Computed values

Calculations on B substituting for Si at the coincidence interface of tetragonal MoSi2(110) with Ti-terminated TiN(111) (substituting for Si 0.5 Å from the interface plane, one solute atom per 0.71 nm², matched at 4:9 surface cells, rotated by 0.1°, TiN strained by 0.9% and 0.6%) with r2SCAN meta-GGA (remark: not checked against measurements; an idealized interface, with no sites tried inside the TiN) yield a segregation energy from a substitutional site in bulk MoSi2 (negative if bound) of -0.52 eV.
With RPBE, we obtain for the P_Si substitutional defect at the (112) symmetric [1-10]-tilt grain boundary in C11b MoSi2 (one solute atom per 0.82 nm²) (remark: not checked against measurements; the solute relaxes over 1 Å off that site) a segregation energy from a substitutional site in bulk MoSi2 (negative if bound) (most stable site) of -0.73 eV.